DFT results

- monoclinic ZrO<sub>2</sub> (space group P2<sub>1</sub>/c), complex of F at an interstitial site and Cl incorporated on the O sublattice (F<sub>i</sub>–Cl<sub>O</sub>), charge +1, spin 1/2, on the O site with 3 Zr at a mean 2.09 Å, about C1 symmetry, nucleus: Zr with 7 O at 2.06 to 2.26 Å, 2.26 Å from the atom with the most spin: DD-PBE0 on HSE06 geometries (remark: this charge is never the stable one; the isotropic part is numerically unsure by about 3 MHz; the isotropic part lacks core polarization) ⁹¹Zr Fermi contact term A<sub>iso</sub> 7.35 MHz
- ordered Hf<sub>0.5</sub>Zr<sub>0.5</sub>O<sub>2</sub> (space group Pc), complex of Y incorporated on the Hf sublattice and W incorporated on the Hf sublattice (Y<sub>Hf</sub>–W<sub>Hf</sub>), polar orthorhombic phase, Hf and Zr in alternate (001) planes, charge -1, spin 1, about C1 symmetry, nucleus: Zr with 7 O at 2.05 to 2.24 Å, 3.43 Å from the atom with the most spin: r²SCAN on HSE06 geometries (remark: hardly checked against measurements for such a metal; the isotropic part is numerically unsure by about 3 MHz; the isotropic part lacks core polarization; in a test radical the isotropic part was over 25% off the all-electron value) ⁹¹Zr Fermi contact term A<sub>iso</sub> -7.38 MHz